First-principles data

DFT-HSE06 run on La4RhCu3 [Pmm2] (remark: without LO-TO splitting) finished: highest phonon wavenumber at q = 0 (without LO–TO splitting) = 141 cm-1
DFT-PBEsol run on PbHgSe2 [P4/mmm] finished: heat of formation = -0.1 eV per atom